- HZO (Pc), vacancy on the Zr sublattice (V_Zr), polar orthorhombic phase, Hf and Zr in alternate (001) planes, charge -2, atom: Zr with 6 O at 2.00 to 2.27 Å, 3.8 Å from the defect: PBEsol ΔSCF on r2SCAN geometries (remark: such values missed their lab check, which had only other elements) Zr 3d XPS chemical shift relative to the defect-free host -0.20 eV
- interface model of orthorhombic Hf0.5Zr0.5O2(100) on a-SiO2, Zr atom (bonded to 6 O at 2.01 to 2.36 Å; 2.2 Å from the defect's centre; 3.7 Å into the orthorhombic Hf0.5Zr0.5O2 from the interface) at an O vacancy (charge 0; 1.8 Å into the orthorhombic Hf0.5Zr0.5O2 from the interface) in a stack: PBEsol ΔSCF on HSE06 geometries (remark: atoms' shifts narrowly missed their lab check; one small model of the interface; the alloy is an ordered stand-in) Zr 3d core-level shift (CLS) referenced to the same atom in the defect-free cell -0.87 eV, initial-state term of ΔEB(Zr 3d) relative to the same atom in the defect-free model -0.44 eV, final-state relaxation contribution to the Zr 3d BE shift vs. the same atom with no defect -0.43 eV
- TiN(001)/m-ZrO2(010)/TiN(001) (+5.5 O/nm²), Zr atom (bonded to 8 O at 2.07 to 2.50 Å; 4.0 Å from the defect's centre; 3.1 Å into the monoclinic ZrO2(010) from the electrode's outer plane) at C on O's site (0.8 Å outside the electrode's outer plane) in a stack: r2SCAN ΔSCF (remark: atoms' shifts narrowly missed their lab check; one small model of the interface; includes a wider rearrangement of the stack; atoms move off their sites; without the defect, a final state screened by an electron from the metal, up to 1 eV under the poorly screened one; a final state screened by an electron from the metal, up to 1 eV under the poorly screened one) Zr 3d core-level shift (CLS) referenced to the same atom in the defect-free cell 0.15 eV
- ZrSiO4 (I41/amd), interstitial H, charge +1, atom: Zr with 8 O at 2.09 to 2.49 Å, 2.9 Å from the defect: r2SCAN ΔSCF (remark: such values missed their lab check, which had only other elements) Zr 3d XPS chemical shift relative to the defect-free host 0.45 eV, initial-state contribution to the Zr 3d core-level shift relative to the perfect crystal 0.44 eV, ΔEB(Zr 3d) due to final-state effects (vs. the pristine host) 0.01 eV